| compound | space group | case | functional | remark | binding energy to the dislocation in charge state +1 (positive = attractive) [eV] |
|---|---|---|---|---|---|
| silicon carbide | F-43m | As_Si substitutional defect at a 90° Shockley partial with C core, Burgers vector 1/6⟨112⟩, line along ⟨110⟩, glide plane (111), core structure: glide set, with the double-period reconstruction, one defect per 12.3 Å of line | r2SCAN | this method missed its lab check in Si | 0.26 |